GGA-PBEsol predicts that Sb substituting for Te in InBiTe in Pnma (6.25% Sb) (remark: doubtful: it relaxed to a cell whose proportions differ from the given one's by over 8%) has a calculated maximum gap around the Fermi energy of 0.220 eV and a calculated highest occupied to lowest unoccupied eigenvalue gap of 0.000 eV.

r²SCAN gives monoclinic RhPd4 in C2/m, No. 12 (remark: doubtful: a missing or small moment may come from starting with too little spin, or none) an average DOS within approximately ±0.4 eV of the Fermi level of 1.627 states/eV per atom.

r2SCAN+SOC gives the (001) surface of Ba3Pd4Zn4 in I-43m (7.9 Å film) an average DOS within approximately ±0.2 eV of the Fermi level of 0.475 states/eV per atom.

r²SCAN predicts that the (11-20) surface plane of rhombohedral K4HgP2 in R-3m, No. 166 (14.0 Å thick film) has a surface energy σ of 0.33 J m⁻².

PBEsol+DMFT predicts that a neutral O vacancy (site 1 of 3) in LiMnBO3 in P-6 (36-atom cell) (remark: not the ground state) has a largest long-lived d-shell local moment in the paramagnetic state of 4.851 μ_B and a max. instantaneous d moment of 4.866 μ_B.

LDA predicts that Cr_Ag in orthorhombic AgNCO in Cmcm, No. 63 (on 1 of 8 sublattice sites) (remark: doubtful: the moment doesn't fit the electron count, so bands are partly filled on this k-mesh) has a net spin magnetisation per cell of 4.59 μ_B and a maximum local spin moment of 3.773 μ_B.

r²SCAN predicts that Sn_In (site 2 of 6) in rhombohedral In6Al2P7Sb in R3m, No. 160 (on 1 of 18 sublattice sites) has a ΔE_sub of 1.63 eV.

rigid-ion Morse (force field) gives Al2GeO5 in Cmcm (remark: doubtful: it relaxed to a cell whose proportions differ from the given one's by over 8%) a Hill shear modulus of 95.62 GPa, a Young's modulus (Voigt–Reuss–Hill average) of 248.7 GPa, an isotropic Poisson ratio (VRH) of 0.300, a longitudinal sound velocity vl (polycrystalline) of 8.741 km/s, a transverse acoustic velocity vT in polycrystalline form of 4.671 km/s and an elastic Debye temperature θD of 726.2 K.

GGA-PBEsol gives orthorhombic TiRh2 in Pnma, No. 62 a mean atomic volume of 14.0 Å³/atom.

r²SCAN gives Al substituting for Zn in Cu2ZnSiSSe3 in Cm (1 in 4) (remark: doubtful) a ΔE_sub of 0.92 eV.

GGA-PBEsol predicts that neutral Pt_S in orthorhombic Cs2Pt3S4 in Fmmm, No. 69 (36-site supercell, all Δμ = 0 relative to the elemental phases) has a formation enthalpy of 3.14 eV.

HSEsol predicts that the (10-11) surface plane of trigonal MgZn2N2 in P-3m1, No. 164 (10.2 Å thick film) has a CBM depth below vacuum of 3.06 eV.

HISS predicts that the (100) surface plane of tetragonal CaMnIrGe2 in I-4m2, No. 119 (6.0 Å thick film) has an average DOS within approximately ±0.2 eV of the Fermi level of 0.290 states/eV per atom, a spin polarization around the Fermi energy of 10.26 % and a maximum local spin moment of 4.185 μ_B.

mBEEF predicts that the (110) surface plane of zinc blende InP in F-43m, No. 216 (14.5 Å thick film) (remark: doubtful: it includes the strain energy of another functional's geometry) has a surface energy σ of 0.67 J m⁻². In the lab, the (110) surface of InP (F-43m) shows a surface energy of 0.86 J/m² (single crystal, (110) face, indentation bend fracture).

HSE06+D3(BJ) gives HfPt3Se5Te3 in P3m1 an average DOS within approximately ±0.4 eV of the Fermi level of 0.207 states/eV per atom.

HSE03 gives a (100)-oriented film of Pt5Ag6 (~9 Å thick ({211} of the parent cubic lattice), outermost Pt replaced by Au) (remark: doubtful) a work function of 4.75 eV.

optB88-vdW gives La_Ta in wolframite InTaO4 (on 1 of 4 sublattice sites) a net spin magnetisation per cell of 2 μ_B and a maximum local spin moment of 0.350 μ_B.

r2SCAN+rVV10 gives Ga_Zn in tetragonal Mn3Pd4Zn in I4/mmm, No. 139 (on 1 of 4 sublattice sites) an average DOS within approximately ±0.4 eV of the Fermi level of 0.305 states/eV per atom, a spin polarization around the Fermi energy of 2.68 %, a net spin magnetisation per cell of 0.159 μ_B and a maximum local spin moment of 4.237 μ_B.

HSE gives the (10-10) surface of Mg3Y3PtPd2 in P-62m (19.0 Å film) an average DOS within approximately ±0.2 eV of the Fermi level of 0.630 states/eV per atom.

TPSS gives As_N (site 2 of 4) in rhombohedral ScIn3N4 in R3m, No. 160 (on 1 of 16 sublattice sites) a calculated highest occupied to lowest unoccupied eigenvalue gap of 0.000 eV.

r2SCANh gives neutral Mg_i in triclinic MgFe2P2O8 in P1, No. 1 (supercell of 26 atoms) (remark: doubtful) a calculated maximum gap around the Fermi energy of 1.248 eV.

r²SCAN predicts that neutral La_Al in rhombohedral La2Rh3Al in R-3m, No. 166 (supercell of 24 atoms) has an average DOS within approximately ±0.4 eV of the Fermi level of 0.499 states/eV per atom.

HSE predicts that the (001) surface plane of cubic NpB12 in Fm-3m, No. 225 (11.1 Å thick film) has a calculated band gap Eg of 0.00 eV.

SevenNet-0 (machine-learned potential) predicts that neutral Cu_Ru in rhombohedral Sc4RuCu2Zn in R-3m, No. 166 (32-site supercell, all Δμ = 0 relative to the elemental phases) has a formation enthalpy of 0.72 eV.